{"compound": "Ti5In2Sb", "space_group": "I4/mmm", "method": "r2SCAN meta-GGA", "minimum titanium–antimony bond distance d_min [Å]": 2.90, "nearest-neighbour Ti–Ti distance [Å]": 2.90, "nearest-neighbour In–In distance [Å]": 2.95}
{"compound": "La₃Al₄Sn₂", "space_group": "No. 12", "method": "r2SCAN meta-GGA", "calculated SOC-corrected band gap [eV]": 0.00}
{"compound": "Hf₆VBi₂", "space_group": "No. 189", "method": "r2SCAN meta-GGA", "occupation n_5d per Hf atom": 3.1, "DOS-weighted average of E − EF over occupied Hf 5d states [eV]": -1.91, "occupation n_3d per V atom": 4.0, "DOS-weighted average of E − EF over occupied V 3d states [eV]": -1.63, "occupation n_6s per Bi atom": 1.5, "DOS-weighted average of E − EF over occupied Bi 6s states [eV]": -12.10}
{"compound": "Cu6Au5In", "space_group": "Cmmm", "method": "r2SCAN meta-GGA", "mean interband ε″ (800–2500 nm)": 18}